Computed values

| Crystal | Space group | System | Functional | Energy gap from paramagnetic DMFT [eV] | DMFT mass renormalization | Electronic specific heat coefficient γ per formula unit from dynamical mean-field theory [mJ/(mol K²)] | Largest screened local moment along one axis from paramagnetic DMFT [μ_B] | Largest unscreened (instantaneous) local moment along one axis within DMFT [μ_B] |
|---|---|---|---|---|---|---|---|---|
| manganese cobalt boride (MnCoB) | Fmmm | double counting: fixed, bands: pbesol, kelvin: 600 | PBEsol+DMFT at 600 K with a fixed double counting, paramagnetic | 0.0 | 2.24 | 29.7 | 1.20 | 2.28 |